* o-HfO2 (Pca2_1) anion-doped with S on 6.25% of the anion sublattice, zero stress, Hf32O60S4 supercell, single domain, axis 1 ∥ long axis, axis 3 ∥ P (fluorite reference): r²SCAN (remark: not checked against measurements) piezoelectric tensor component d33 -3.2 pm/V, piezoelectric tensor component d31 -1.4 pm/V, piezoelectric tensor component d32 -3.5 pm/V, piezoelectric tensor component d15 -3.8 pm/V, piezoelectric tensor component d24 8.1 pm/V, effective d33,f of a film clamped by its substrate, along c -4.87 pm/V
* polar orthorhombic (Pca21) Hf0.5Zr0.5O2 with Ga on 3.12% of the cation sites, Sc on 3.12% of the cation sites and compensating vacancies on 1.56% of the O sites, stress-free, one quasi-random Hf15Zr15GaScO63 cell, single domain, axis 1 the long one and 3 along the polarization as counted from fluorite: HSE06 (remark: not checked against measurements) piezoelectric tensor component d33 -1.2 pm/V, piezoelectric tensor component d31 -4.1 pm/V, piezoelectric tensor component d32 -1.9 pm/V, piezoelectric tensor component d15 -3.8 pm/V, piezoelectric tensor component d24 7.9 pm/V, effective d33,f of a film clamped by its substrate, along c -2.84 pm/V
* polar orthorhombic ZrO2 (space group Pca2_1) with 6.25% of the cations replaced by Ca and 12.5% by Ta, at zero stress, single quasirandom Zr26Ta4Ca2O64 supercell without domain walls, tensor axes: 1 long axis, 3 along P (P = 0 in fluorite): r²SCAN (remark: not checked against measurements) piezoelectric tensor component d33 -1.6 pm/V, piezoelectric tensor component d31 -5.3 pm/V, piezoelectric tensor component d32 -2.8 pm/V, piezoelectric tensor component d15 -2.9 pm/V, piezoelectric tensor component d24 13.6 pm/V, effective d33,f of a film clamped by its substrate, along c -3.86 pm/V
* polar orthorhombic Hf0.5Zr0.5O2 (space group Pca2_1) with 6.25% of the cations replaced by Si and 6.25% by Ce, at zero stress, single quasirandom Hf14Zr14Si2Ce2O64 supercell without domain walls, tensor axes: 1 long axis, 3 along P (P = 0 in fluorite): PBEsol (remark: not checked against measurements) piezoelectric tensor component d33 -4.0 pm/V, piezoelectric tensor component d31 -2.4 pm/V, piezoelectric tensor component d32 -4.1 pm/V, piezoelectric tensor component d15 -3.7 pm/V, piezoelectric tensor component d24 12.1 pm/V, effective d33,f of a film clamped by its substrate, along c -6.11 pm/V
* wurtzite GaN co-doped with Mg (12.5% of cation sites) and Sn (12.5% of cation sites), unstressed single-domain crystal, disorder represented by a single Ga36Mg6Sn6N48 quasirandom cell: r2SCAN+rVV10 (remark: this method missed its lab check) piezoelectric tensor component d33 4.4 pm/V, piezoelectric tensor component d31 -2.1 pm/V, piezoelectric tensor component d15 -4.0 pm/V, effective d33,f of a film clamped by its substrate, along c 3.20 pm/V
* Pca2₁ HfO2 with 12.5% V on cation sites and 6.25% N on anion sites, at zero stress, single quasirandom Hf28V4O60N4 supercell without domain walls, tensor axes: 1 long axis, 3 along P (P = 0 in fluorite): r²SCAN (remark: not checked against measurements) piezoelectric tensor component d33 -4.4 pm/V, piezoelectric tensor component d31 -13.1 pm/V, piezoelectric tensor component d32 2.1 pm/V, piezoelectric tensor component d15 -13.6 pm/V, piezoelectric tensor component d24 5.9 pm/V, effective d33,f of a film clamped by its substrate, along c -5.64 pm/V
* wurtzite ZnO with Na on 8.33% of the cation sites and compensating vacancies on 4.17% of the O sites, stress-free, one quasi-random Zn44Na4O46 cell, single domain: LDA (remark: the same calculation in r2SCAN+rVV10 missed its lab check) piezoelectric tensor component d33 12.9 pm/V, piezoelectric tensor component d31 -6.5 pm/V, piezoelectric tensor component d15 -15.5 pm/V, effective d33,f of a film clamped by its substrate, along c 6.39 pm/V
* polar orthorhombic Hf0.5Zr0.5O2 (space group Pca2_1) with 3.12% of the cations replaced by Ge and 3.12% by Ce, at zero stress, single quasirandom Hf15Zr15GeCeO64 supercell without domain walls, tensor axes: 1 long axis, 3 along P (P = 0 in fluorite): PBEsol (remark: not checked against measurements) piezoelectric tensor component d33 -2.4 pm/V, piezoelectric tensor component d31 -3.1 pm/V, piezoelectric tensor component d32 -2.3 pm/V, piezoelectric tensor component d15 -3.1 pm/V, piezoelectric tensor component d24 9.5 pm/V, effective d33,f of a film clamped by its substrate, along c -4.13 pm/V
* Al:ZrO2 (polar Pca2_1, 12.5% cation substitution, dopants clustered on adjacent sites, compensating vacancies on 3.12% of O sites), zero stress, Zr28Al4O62 supercell, single domain, axis 1 ∥ long axis, axis 3 ∥ P (fluorite reference): PBEsol (remark: not checked against measurements; uncertain, as one strain is very soft) piezoelectric tensor component d33 -5.1 pm/V, piezoelectric tensor component d31 -4.2 pm/V, piezoelectric tensor component d32 -4.8 pm/V, piezoelectric tensor component d15 -2.8 pm/V, piezoelectric tensor component d24 6.3 pm/V
* polar orthorhombic Hf0.5Zr0.5O2 (space group Pca2_1) with 6.25% of the cations replaced by Sr and 12.5% by Ta, at zero stress, single quasirandom Hf13Zr13Ta4Sr2O64 supercell without domain walls, tensor axes: 1 long axis, 3 along P (P = 0 in fluorite): r2SCAN+rVV10 (remark: not checked against measurements) piezoelectric tensor component d33 -0.9 pm/V, piezoelectric tensor component d31 -4.2 pm/V, piezoelectric tensor component d32 -3.4 pm/V, piezoelectric tensor component d15 -2.1 pm/V, piezoelectric tensor component d24 11.4 pm/V, effective d33,f of a film clamped by its substrate, along c -3.17 pm/V
* polar orthorhombic Hf0.5Zr0.5O2 (space group Pca2_1) with 6.25% of the cations replaced by Mg and 12.5% by Nb, at zero stress, single quasirandom Hf13Zr13Nb4Mg2O64 supercell without domain walls, tensor axes: 1 long axis, 3 along P (P = 0 in fluorite): PBEsol (remark: not checked against measurements) piezoelectric tensor component d33 -2.0 pm/V, piezoelectric tensor component d31 -4.7 pm/V, piezoelectric tensor component d32 -2.5 pm/V, piezoelectric tensor component d15 -3.4 pm/V, piezoelectric tensor component d24 9.5 pm/V, effective d33,f of a film clamped by its substrate, along c -4.07 pm/V
* HfO2:K (Pca2₁, 6.25% cation-site substitution, 4.69% of O sites vacant for charge balance), at zero stress, single quasirandom Hf30K2O61 supercell without domain walls, tensor axes: 1 long axis, 3 along P (P = 0 in fluorite): r2SCAN+rVV10 (remark: not checked against measurements; the polar phase is strongly distorted) piezoelectric tensor component d33 -1.8 pm/V, piezoelectric tensor component d31 -0.9 pm/V, piezoelectric tensor component d32 -2.4 pm/V, piezoelectric tensor component d15 -0.3 pm/V, piezoelectric tensor component d24 6.3 pm/V, effective d33,f of a film clamped by its substrate, along c -2.89 pm/V
* Hf0.75Zr0.25O2:Gd (Pca2₁, 12.5% cation-site substitution, 3.12% of O sites vacant for charge balance), at zero stress, single quasirandom Hf21Zr7Gd4O62 supercell without domain walls, tensor axes: 1 long axis, 3 along P (P = 0 in fluorite): PBEsol (remark: not checked against measurements) piezoelectric tensor component d33 -1.3 pm/V, piezoelectric tensor component d31 2.4 pm/V, piezoelectric tensor component d32 -3.2 pm/V, piezoelectric tensor component d15 4.4 pm/V, piezoelectric tensor component d24 10.1 pm/V, effective d33,f of a film clamped by its substrate, along c -1.75 pm/V
* Si-alloyed polar Pca2₁ Hf0.25Zr0.75O2 with Si on 6.25% of cation sites, at zero stress, single quasirandom Zr23Hf7Si2O64 supercell without domain walls, tensor axes: 1 long axis, 3 along P (P = 0 in fluorite): HSE06 (remark: not checked against measurements; the polar phase is strongly distorted; a more distorted form of the stress-free polar phase is lower; uncertain, as one strain is very soft) piezoelectric tensor component d33 -4.8 pm/V, piezoelectric tensor component d31 -11.9 pm/V, piezoelectric tensor component d32 0.6 pm/V, piezoelectric tensor component d15 -24.6 pm/V, piezoelectric tensor component d24 8.9 pm/V
* wurtzite AlN co-doped with Ga (4.17% of cation sites) and Gd (4.17% of cation sites), unstressed single-domain crystal, disorder represented by a single Al44Ga2Gd2N48 quasirandom cell: PBEsol (remark: the same calculation in r2SCAN+rVV10 missed its lab check) piezoelectric tensor component d33 6.6 pm/V, piezoelectric tensor component d31 -2.8 pm/V, piezoelectric tensor component d15 -3.7 pm/V, effective d33,f of a film clamped by its substrate, along c 4.74 pm/V
* polar orthorhombic (Pca21) ZrO2 with Mg on 6.25% of the cation sites and Mo on 6.25% of the cation sites, stress-free, one quasi-random Zr28Mg2Mo2O64 cell, single domain, axis 1 the long one and 3 along the polarization as counted from fluorite: LDA (remark: not checked against measurements) piezoelectric tensor component d33 -3.6 pm/V, piezoelectric tensor component d31 -2.6 pm/V, piezoelectric tensor component d32 -2.7 pm/V, piezoelectric tensor component d15 -2.9 pm/V, piezoelectric tensor component d24 10.6 pm/V, effective d33,f of a film clamped by its substrate, along c -5.34 pm/V
* HfO2 in the polar orthorhombic Pca2_1 structure with Al replacing 3.12% and Y replacing 3.12% of the cations, charge-balanced by vacancies on 1.56% of the O sites, at zero stress, single quasirandom Hf30AlYO63 supercell without domain walls, tensor axes: 1 long axis, 3 along P (P = 0 in fluorite): HSE06 (remark: not checked against measurements) piezoelectric tensor component d33 -1.9 pm/V, piezoelectric tensor component d31 -5.4 pm/V, piezoelectric tensor component d32 -1.1 pm/V, piezoelectric tensor component d15 -4.6 pm/V, piezoelectric tensor component d24 6.3 pm/V, effective d33,f of a film clamped by its substrate, along c -3.42 pm/V
* Hf0.75Zr0.25O2:Sc (Pca2₁, 12.5% cation-site substitution, 3.12% of O sites vacant for charge balance), at zero stress, single quasirandom Hf21Zr7Sc4O62 supercell without domain walls, tensor axes: 1 long axis, 3 along P (P = 0 in fluorite): LDA (remark: not checked against measurements; the polar phase is strongly distorted; functionals disagree widely) piezoelectric tensor component d33 -0.1 pm/V, effective d33,f of a film clamped by its substrate, along c -0.36 pm/V
* polar orthorhombic HfO2 (space group Pca2_1) with 6.25% of the cations replaced by Al and 3.12% by Mo, at zero stress, single quasirandom Hf29Al2MoO64 supercell without domain walls, tensor axes: 1 long axis, 3 along P (P = 0 in fluorite): HSE06 (remark: not checked against measurements; uncertain, as one strain is very soft) piezoelectric tensor component d33 -3.1 pm/V, piezoelectric tensor component d31 -12.0 pm/V, piezoelectric tensor component d32 -0.6 pm/V, piezoelectric tensor component d15 -13.8 pm/V, piezoelectric tensor component d24 5.7 pm/V
* polar orthorhombic (Pca21) Hf0.5Zr0.5O2 with Ca on 3.12% of the cation sites and Ta on 6.25% of the cation sites, stress-free, one quasi-random Zr15Hf14Ta2CaO64 cell, single domain, axis 1 the long one and 3 along the polarization as counted from fluorite: r2SCAN+rVV10 (remark: not checked against measurements) piezoelectric tensor component d33 -2.3 pm/V, piezoelectric tensor component d31 -2.8 pm/V, piezoelectric tensor component d32 -2.4 pm/V, piezoelectric tensor component d15 -2.4 pm/V, piezoelectric tensor component d24 8.0 pm/V, effective d33,f of a film clamped by its substrate, along c -3.88 pm/V
* polar orthorhombic Hf0.5Zr0.5O2 (space group Pca2_1) with 12.5% of the cations replaced by La and 6.25% by Mo, at zero stress, single quasirandom Hf13Zr13La4Mo2O64 supercell without domain walls, tensor axes: 1 long axis, 3 along P (P = 0 in fluorite): HSE06 (remark: not checked against measurements; the polar phase is strongly distorted; uncertain, as one strain is very soft) piezoelectric tensor component d33 -33.2 pm/V, piezoelectric tensor component d31 -140.7 pm/V, piezoelectric tensor component d32 31.5 pm/V, piezoelectric tensor component d15 -51.8 pm/V, piezoelectric tensor component d24 -21.6 pm/V